DFT results

1. ThCr2Si2-type SrPd2Sb2: MACE-MPA-0 (machine-learned potential) volume per atom 24.3 Å³ per atom
2. Y5Ni15B4 (#123): DFT (PBE) volume per atom 13.0 Å³ per atom
3. Hf3ZrTi2N6 (#2), -0.8% biaxial strain in the (001) plane: DFT (PBEsol) (remark: doubtful: it relaxed to a cell whose proportions differ from the given one's by over 8%) volume per atom 10.7 Å³ per atom
4. Ni2PtPd (#139): EAM (force field) volume per atom 12.8 Å³ per atom
5. ordered PbHgS1.75Se0.25 (#8): PET-OMat-S (machine-learned potential) volume per atom 31.0 Å³ per atom
6. ordered GeS0.2Se0.4Te0.4 (#8), -3% biaxial strain in the (001) plane: DFT-LDA volume per atom 22.4 Å³ per atom
7. BaCdSn2O6 (#146): MACE-MPA-0 (machine-learned potential) volume per atom 15.0 Å³ per atom
8. ordered ScGa0.5Al0.5O3 (#146): SevenNet-0+D3(BJ) (machine-learned potential) volume per atom 10.5 Å³ per atom